Calculations on an In atom (with a share of the trapped electrons; neighbours O at 2.06, 2.06, 2.12 and 2.23 Å; nearest metal Zn at 2.82 Å; 1.92 Å from the defect) at an O vacancy (charge 0; the missing O was bonded to 1 In and 3 Zn; nearest metals Zn at 1.5 Å, Zn at 1.7 Å, In at 1.9 Å, Zn at 2.5 Å and Zn at 3.6 Å) in amorphous In-Ga-Zn-O (In:Ga:Zn = 1:1:4) with HSE06 ΔSCF on r2SCAN geometries (remark: not checked against measurements; a learned potential made the glass) yield a XPS chemical shift ΔEb of the In 3d level relative to its mean in the defect-free film of -0.42 eV.
With HSE06 ΔSCF on r2SCAN geometries, we obtain for a random atom in amorphous In-Ga-Zn oxide (In:Ga:Zn = 1:3:2) (defect-free) (remark: not checked against measurements; a learned potential made the glass) an In 3d BE shift vs. the defect-free film's In mean (highest of 12 sites) of 0.17 eV, a 1-standard-deviation spread of the In 3d XPS chemical shift over 12 sites of 0.23 eV, an In 3d core-level shift (CLS) averaged over the 6 sites with 5 O as bonded neighbours and referenced to the mean In binding energy in the defect-free film of -0.13 eV, an In 3d core-level shift (CLS) averaged over the 5 sites with 6 O as bonded neighbours and referenced to the mean In binding energy in the defect-free film of -0.29 eV, an average O 1s binding energy shift of 48 sites with respect to the O average in the defect-free film of 0.00 eV and a ΔBE(O 1s) relative to the O mean in the defect-free film (min of 48 sites) of -0.88 eV.
Calculations on an In atom (bonded to 4 O at 2.06 to 2.31 Å and 1 N at 2.13 Å; bonded to the added N; 2.4 Å into the amorphous In2O3 from the interface) at an O vacancy with added NH (charge +2; 1.3 Å into the amorphous In2O3 from the interface) in a stack of a-HfO₂ on a-In₂O₃ with r2SCAN ΔSCF on HSE06 geometries (remark: atoms' shifts narrowly missed their lab check; one small model of the interface; includes a wider rearrangement of the stack) yield an In 3d BE shift (reference: mean peak position inside the amorphous In₂O₃, defect absent) of -0.01 eV.
Calculations on an In atom (neighbours O at 2.05, 2.22, 2.33, 2.44 and 2.63 Å; H at 1.70 Å; nearest metal Zn at 3.05 Å; 1.7 Å from the defect) at interstitial H (charge -1; as H on metal; nearest metals In at 1.7 Å, Ga at 1.9 Å, Zn at 2.9 Å, Ga at 3.0 Å and Ga at 3.2 Å) in amorphous In-Ga-Zn-O (In:Ga:Zn = 3:1:2) with LAK ΔSCF on r2SCAN geometries (remark: not checked against measurements; a learned potential made the glass; usually not the lowest form at this charge; without the cell's charged background, about 0.2 eV higher per unit of positive charge) yield a XPS chemical shift ΔEb of the In 3d level relative to its mean in the defect-free film of 0.21 eV.
With r2SCAN ΔSCF, we obtain for an In atom (neighbours O at 2.10, 2.11, 2.20 and 2.21 Å; H at 1.82 Å; nearest metal In at 3.24 Å; 1.82 Å from the defect) at an O vacancy holding one H (charge +1; as H on metal; the missing O was bonded to 1 In and 3 Zn; nearest metals Zn at 2.0 Å, Zn at 2.1 Å, Zn at 2.4 Å, In at 2.5 Å and In at 3.0 Å) in amorphous In-Ga-Zn-O (In:Ga:Zn = 3:1:1) (remark: not checked against measurements; a learned potential made the glass; without the cell's charged background, about 0.2 eV higher per unit of positive charge) a XPS chemical shift ΔEb of the In 3d level relative to its mean in the defect-free film of 0.23 eV.
Calculations on an In atom (neighbours O at 2.08, 2.12, 2.18, 2.30, 2.31 and 2.36 Å; nearest metal Ga at 3.01 Å; 2.6 Å from the defect) at interstitial H (charge +1; as a hydroxyl; nearest metals In at 2.6 Å, In at 2.8 Å, Ga at 2.8 Å, In at 2.9 Å and Ga at 3.1 Å) in amorphous In-Ga-Zn-O (In:Ga:Zn = 2:1:1) with HSE06 ΔSCF on r2SCAN geometries (remark: not checked against measurements; a learned potential made the glass; without the cell's charged background, about 0.2 eV higher per unit of positive charge) yield a XPS chemical shift ΔEb of the In 3d level relative to its mean in the defect-free film of 0.63 eV.
Calculations on an In atom (neighbours O at 2.14, 2.14, 2.18, 2.34, 2.59 and 2.60 Å; H at 1.90 Å; nearest metal In at 3.09 Å; 1.9 Å from the defect) at an O vacancy holding one H (charge +1; as H on metal; the missing O was bonded to 4 In; nearest metals In at 2.1 Å, In at 2.2 Å, In at 2.3 Å, Ga at 3.3 Å and In at 3.6 Å) in amorphous In-Ga mixed oxide with a molar In-to-Ga ratio of 1:2 with LAK ΔSCF on r2SCAN geometries (remark: not checked against measurements; a learned potential made the glass; without the cell's charged background, about 0.2 eV higher per unit of positive charge) yield a XPS chemical shift ΔEb of the In 3d level relative to its mean in the defect-free film of 0.67 eV.
With r2SCAN ΔSCF, we obtain for an In atom (with a share of the trapped electrons; neighbours O at 2.15, 2.17, 2.27 and 2.35 Å; nearest metal Zn at 2.69 Å; 3.96 Å from the defect) at interstitial H (charge -1; as a hydroxyl; nearest metals Ga at 2.3 Å, Ga at 2.4 Å, Ga at 2.7 Å, Zn at 2.7 Å and Zn at 2.7 Å) in glassy InGaZnO₄ (remark: not checked against measurements; a learned potential made the glass; the structure isn't a minimum in HSE06; it may ionize in a larger cell; metals trap two of the electrons, and in HSE06 such forms are almost never as stable as charge +1; includes a lasting rearrangement of the glass; without the cell's charged background, about 0.2 eV higher per unit of positive charge) a XPS chemical shift ΔEb of the In 3d level relative to its mean in the defect-free film of -0.35 eV.
Calculations on an In atom (with a share of the trapped electrons; neighbours O at 2.11, 2.21, 2.30 and 2.38 Å; nearest metal Zn at 2.86 Å; 1.42 Å from the defect) at an O vacancy holding one H (charge -1; as H on metal; the missing O was bonded to 1 In and 3 Zn; nearest metals In at 1.4 Å, Zn at 1.8 Å, Zn at 2.1 Å, Zn at 2.7 Å and Zn at 3.3 Å) in amorphous In-Zn mixed oxide with a molar In-to-Zn ratio of 1:3 with HSE06 ΔSCF on r2SCAN geometries (remark: not checked against measurements; a learned potential made the glass; it may ionize in a larger cell; metals trap two of the electrons, and in HSE06 such forms are almost never as stable as charge +1; without the cell's charged background, about 0.2 eV higher per unit of positive charge) yield a XPS chemical shift ΔEb of the In 3d level relative to its mean in the defect-free film of -0.63 eV.
With HSE06 ΔSCF on r2SCAN geometries, we obtain for an In atom (with a share of the trapped electrons; neighbours O at 2.16, 2.26, 2.28, 2.34 and 2.65 Å; nearest metal Ga at 2.59 Å; 4.85 Å from the defect) at interstitial H (charge -1; as a hydroxyl; nearest metals Zn at 2.3 Å, Ga at 2.5 Å, Ga at 2.5 Å, Zn at 2.6 Å and Zn at 2.8 Å) in amorphous In-Ga-Zn-O (In:Ga:Zn = 2:1:2) (remark: not checked against measurements; a learned potential made the glass; metals trap two of the electrons, and in HSE06 such forms are almost never as stable as charge +1; without the cell's charged background, about 0.2 eV higher per unit of positive charge) a XPS chemical shift ΔEb of the In 3d level relative to its mean in the defect-free film of -0.19 eV.
Calculations on an In atom (neighbours O at 2.08, 2.09, 2.13, 2.18 and 2.20 Å; nearest metal Ga at 2.88 Å; 2.38 Å from the defect) at an O vacancy (charge +2; the missing O was bonded to 1 In and 2 Ga; nearest metals Ga at 2.0 Å, In at 2.4 Å, Ga at 2.5 Å, Ga at 3.4 Å and Ga at 3.7 Å) in amorphous In-Ga mixed oxide with a molar In-to-Ga ratio of 1:5 with LAK ΔSCF on r2SCAN geometries (remark: not checked against measurements; a learned potential made the glass; the structure isn't a minimum in HSE06; includes a lasting rearrangement of the glass; without the cell's charged background, about 0.2 eV higher per unit of positive charge) yield a XPS chemical shift ΔEb of the In 3d level relative to its mean in the defect-free film of 0.62 eV.
Calculations on an In atom (neighbours O at 2.12, 2.22, 2.23, 2.24 and 2.60 Å; H at 1.87 Å; nearest metal Zn at 3.36 Å; 1.87 Å from the defect) at interstitial H (charge -1; as H on metal; nearest metals In at 1.9 Å, In at 1.9 Å, Zn at 3.5 Å, Zn at 3.5 Å and In at 3.6 Å) in amorphous In-Ga-Zn-O (In:Ga:Zn = 4:2:3) with HSE06 ΔSCF on r2SCAN geometries (remark: not checked against measurements; a learned potential made the glass; usually not the lowest form at this charge; includes a lasting rearrangement of the glass; without the cell's charged background, about 0.2 eV higher per unit of positive charge) yield a XPS chemical shift ΔEb of the In 3d level relative to its mean in the defect-free film of 0.26 eV.
Calculations on the metal atom (of those within 4 Å) whose 1s level changes most at an O vacancy (charge +2) in amorphous In-Ga-Zn-O (In:Ga:Zn = 4:1:1) with r2SCAN ΔSCF (remark: not checked against measurements; a learned potential made the glass; without the cell's charged background, about 0.2 eV higher per unit of positive charge; most sites include a lasting rearrangement of the glass) yield a mean In 3d core-level binding-energy shift over 13 In sites (relative to the In mean in the defect-free film) of 0.32 eV, a lowest In 3d binding energy shift among 13 In sites with respect to the In average in the defect-free film of -0.64 eV and an In 3d core-level shift (CLS) from the mean In 3d BE of the defect-free film, maximum across the 13 sites that are In of 0.81 eV.
Calculations on In-site Ag (Ag_In) in cubic In₂O₃ (charge +2, on the In site with 6 O at 2.18 Å, atom: In with 6 O at 2.12 to 2.29 Å, 3.4 Å from the defect) with r2SCAN ΔSCF (remark: such values missed their lab check, which had only other elements) yield a ΔEB(In 3d) relative to the same site in the perfect lattice of 0.67 eV, an In 3d binding energy minus its site-averaged value in the defect-free lattice of 0.68 eV, an initial-state In 3d binding-energy shift with respect to the corresponding site in the pristine crystal of 0.75 eV and a final-state term of the In 3d CLS (referenced to the equivalent site in the defect-free bulk) of -0.08 eV.
With LAK ΔSCF on r2SCAN geometries, we obtain for an In atom (with a share of the trapped electrons; neighbours O at 2.10, 2.10 and 2.13 Å; nearest metal Ga at 2.59 Å; 1.78 Å from the defect) at an O vacancy (charge 0; the missing O was bonded to 2 In and 1 Ga; nearest metals Ga at 1.5 Å, In at 1.8 Å, Zn at 3.2 Å, In at 3.3 Å and Zn at 3.4 Å) in amorphous In-Ga-Zn-O (In:Ga:Zn = 5:1:6) (remark: not checked against measurements; a learned potential made the glass; includes a lasting rearrangement of the glass) a XPS chemical shift ΔEb of the In 3d level relative to its mean in the defect-free film of -0.58 eV.
Calculations on an In atom (neighbours O at 2.05, 2.10, 2.17, 2.17 and 2.26 Å; nearest metal Ga at 3.27 Å; 2.71 Å from the defect) at interstitial H (charge +1; as a hydroxyl; nearest metals In at 2.7 Å, In at 2.7 Å, In at 2.9 Å, Ga at 2.9 Å and In at 3.0 Å) in amorphous In-Ga oxide (In:Ga = 1:1) with r2SCAN ΔSCF (remark: not checked against measurements; a learned potential made the glass; without the cell's charged background, about 0.2 eV higher per unit of positive charge) yield a XPS chemical shift ΔEb of the In 3d level relative to its mean in the defect-free film of 0.40 eV.
Calculations on an In atom (neighbours O at 2.12, 2.13, 2.22, 2.27 and 2.44 Å; H at 1.88 Å; nearest metal In at 3.14 Å; 1.88 Å from the defect) at an O vacancy holding one H (charge +1; as H on metal; the missing O was bonded to 4 In; nearest metals In at 2.0 Å, In at 2.4 Å, In at 2.5 Å, In at 2.6 Å and In at 3.2 Å) in amorphous In-Ga oxide (In:Ga = 3:1) with r2SCAN ΔSCF (remark: not checked against measurements; a learned potential made the glass; without the cell's charged background, about 0.2 eV higher per unit of positive charge) yield a XPS chemical shift ΔEb of the In 3d level relative to its mean in the defect-free film of 0.17 eV.
With r2SCAN ΔSCF, we obtain for the nearest metal to an H on metal at interstitial H (charge -1) in amorphous In-Zn mixed oxide with a molar In-to-Zn ratio of 2:1 (remark: not checked against measurements; a learned potential made the glass; without the cell's charged background, about 0.2 eV higher per unit of positive charge; some sites aren't minima in HSE06; most sites probably have a lower form) a mean In 3d core-level binding-energy shift over 4 In sites (relative to the In mean in the defect-free film) of -0.01 eV, a lowest In 3d binding energy shift among 4 In sites with respect to the In average in the defect-free film of -0.17 eV and an In 3d core-level shift (CLS) from the mean In 3d BE of the defect-free film, maximum across the 4 sites that are In of 0.23 eV.
With LAK ΔSCF on r2SCAN geometries, we obtain for an In atom (neighbours O at 2.01, 2.07, 2.10, 2.24 and 2.35 Å; nearest metal Zn at 2.99 Å) in amorphous In-Zn mixed oxide with a molar In-to-Zn ratio of 1:1 (defect-free, quenched sample 2) (remark: not checked against measurements; a learned potential made the glass) a XPS chemical shift ΔEb of the In 3d level relative to its mean in the defect-free film of 0.04 eV.
Calculations on a metal with a share of the trapped electrons at an O vacancy (charge 0) in amorphous In-Ga-Zn-O (In:Ga:Zn = 10:1:1) with HSE06 ΔSCF on r2SCAN geometries (remark: not checked against measurements; a learned potential made the glass; most sites may ionize in a larger cell; some sites include a lasting rearrangement of the glass) yield a mean In 3d core-level binding-energy shift over 27 In sites (relative to the In mean in the defect-free film) of -0.39 eV, a lowest In 3d binding energy shift among 27 In sites with respect to the In average in the defect-free film of -0.92 eV, an In 3d core-level shift (CLS) from the mean In 3d BE of the defect-free film, maximum across the 27 sites that are In of 0.20 eV, a 1σ spread of the In 3d core-level binding-energy shift over 27 sites where that atom is In of 0.27 eV, an In 3d core-level shift (CLS) averaged over the 3 sites with 3 O as bonded neighbours and referenced to the mean In binding energy in the defect-free film of -0.09 eV and an In 3d core-level shift (CLS) averaged over the 15 sites with 4 O as bonded neighbours and referenced to the mean In binding energy in the defect-free film of -0.46 eV.
Calculations on an In atom (with a share of the trapped electrons; neighbours O at 2.13, 2.20, 2.21 and 2.32 Å; nearest metal Ga at 2.70 Å; 2.87 Å from the defect) at interstitial H (charge -1; as a hydroxyl; nearest metals Zn at 2.5 Å, Ga at 2.6 Å, In at 2.8 Å, In at 2.9 Å and In at 3.0 Å) in amorphous In-Ga-Zn-O (In:Ga:Zn = 2:3:1) with LAK ΔSCF on r2SCAN geometries (remark: not checked against measurements; a learned potential made the glass; metals trap two of the electrons, and in HSE06 such forms are almost never as stable as charge +1; includes a lasting rearrangement of the glass; without the cell's charged background, about 0.2 eV higher per unit of positive charge) yield a XPS chemical shift ΔEb of the In 3d level relative to its mean in the defect-free film of -0.54 eV.
With r2SCAN ΔSCF, we obtain for an In atom (with a share of the trapped electrons; neighbours O at 2.13, 2.15, 2.19 and 2.31 Å; nearest metal Zn at 2.72 Å; 4.12 Å from the defect) at interstitial H (charge -1; as a hydroxyl; nearest metals Zn at 2.5 Å, In at 2.6 Å, Zn at 2.6 Å, Zn at 2.9 Å and Zn at 3.0 Å) in amorphous In-Ga-Zn-O (In:Ga:Zn = 1:1:2) (remark: not checked against measurements; a learned potential made the glass; it may ionize in a larger cell; metals trap two of the electrons, and in HSE06 such forms are almost never as stable as charge +1; includes a lasting rearrangement of the glass; without the cell's charged background, about 0.2 eV higher per unit of positive charge) a XPS chemical shift ΔEb of the In 3d level relative to its mean in the defect-free film of -0.64 eV.
With HSE06 ΔSCF on r2SCAN geometries, we obtain for an In atom (neighbours O at 2.09, 2.11, 2.12, 2.18 and 2.24 Å; nearest metal Zn at 2.83 Å) in amorphous In-Zn mixed oxide with a molar In-to-Zn ratio of 1:2 (defect-free, quenched sample 1) (remark: not checked against measurements; a learned potential made the glass) a XPS chemical shift ΔEb of the In 3d level relative to its mean in the defect-free film of -0.22 eV.
Calculations on an In atom (neighbours O at 2.11, 2.14, 2.19, 2.19, 2.23 and 2.35 Å; nearest metal Ga at 3.03 Å) in amorphous In-Ga-Zn-O (In:Ga:Zn = 5:1:3) (defect-free, quenched sample 1) with LAK ΔSCF on r2SCAN geometries (remark: not checked against measurements; a learned potential made the glass) yield a XPS chemical shift ΔEb of the In 3d level relative to its mean in the defect-free film of -0.06 eV.